DFT results

| Compound | Space group | System | Theory | Remark | Maximum atom-resolved spin moment [μB] | expt. |
|---|---|---|---|---|---|---|
| La3FeO6 | R3 | - | r2SCAN | - | 3.938 | - |
| NbN | - | (10-10) film, about 8 Å thick, with Mo for the outermost Nb | PBE | doubtful | 0.833 | - |
| rock-salt terbium monotelluride | - | - | PBEsol | - | 5.501 | - |
| CdNiTiTe4 | - | sheet | LDA | doubtful | 0.003 | - |
| NiClI | R3m | - | HSE06 | - | 1.546 | - |
| MnMoO4 (manganese(II) molybdate) | P2/c | - | r²SCAN+rVV10 | not the ground state; doubtful: the moment doesn't fit the electron count, so bands are partly filled on this k-mesh | 2.528 | - |
| AgCrSe2 (silver chromium diselenide) | R3m | (11-20) surface plane, t_film = 3.8 Å | PBE | - | 2.843 | - |
| Cr23C6-type Ni23B6 | - | Va_B^× center, calculated in a cell of 29 atoms | r2SCAN | - | 0.958 | - |
| VP2O7 | P21 | - | WC | - | 0.993 | - |
| Ag (elemental silver) | - | (111)-oriented film, ~7 Å thick, outermost Ag replaced by Fe | PBEsol | - | 3.165 | - |
| B1 rubidium iodide | - | Te_I center, 1 in every 16 substituted | PBE | doubtful | 0.696 | - |
| Fe (elemental iron) | Fm-3m | - | WC | doubtful | 0.000 | Fe (γ, Fm-3m): ordered moment = 0.7 μB (for Fe, neutron diffraction) |